Calculated properties

ScNbCo2Sb2 (Pmn21, #31); DFT-r2SCAN; elastic modulus c44: 76.0 GPa; elastic modulus c55: 74.7 GPa; elastic modulus c66: 102 GPa
Na2MgGeO4 (Pc, #7); DFT-r2SCAN; lattice vibrational free energy at 50 K: 66 meV/atom; lattice vibrational free energy at 100 K: 65 meV/atom; lattice vibrational free energy at 200 K: 56 meV/atom; lattice vibrational free energy at 298 K: 39 meV/atom; lattice vibrational free energy at 600 K: -48 meV/atom; lattice vibrational free energy at 1000 K: -219 meV/atom
FrBaSbS4 (P21/m, #11); r2SCAN+rVV10; upper limit of the phonon spectrum: 413 1/cm; highest longitudinal-optic mode frequency at the Brillouin zone centre: 413 1/cm; mean phonon frequency: 158 1/cm; Debye temperature from the mean lattice vibrational frequency: 302 K; width of the widest forbidden frequency range between phonon bands: 142 1/cm; vibrational energy at 0 K: 29.3 meV/atom
Sr2CaF6 (Immm, #71), at 600 kelvin; DFT-r2SCAN; κL: 2.7 W/m-K; phonon thermal conductivity of the isotopically pure crystal: 2.7 W/m-K; lattice thermal conductivity κL for 100 nm grains: 2.3 W/m-K; lattice component of thermal diffusivity: 1.0 mm²/s; ρc_v: 2.64 MJ/(m³ K); heat-capacity-weighted anharmonic linewidth-to-frequency ratio in percent: 7.1
Tm(SeO3)F (P21/c), at 300 K; DFT-r2SCAN; phonon frequency below which 50% of the heat is carried: 50 1/cm; phonon frequency below which 90% of the heat is carried: 158 1/cm
CdIn2GeN4 (I-42m); DFT-r2SCAN; largest squared electromechanical coupling factor for thickness-shear vibration: 3.8 %; thin-film piezo coefficient e31f (max.): 0.65 C/m²; max. energy harvesting FoM: 3.8 GPa
BaSm2PdO5 (P4/mbm), at 600 K; DFT-r2SCAN; frequency at 50% cumulative lattice thermal conductivity for 100 nm grains: 75 1/cm; frequency at 90% cumulative lattice thermal conductivity for 100 nm grains: 380 1/cm
α-potassium octahydridotriborate; DFT-r2SCAN; Fröhlich coupling constant α for holes: 7.42; effective LO phonon energy ħω_LO: 25 meV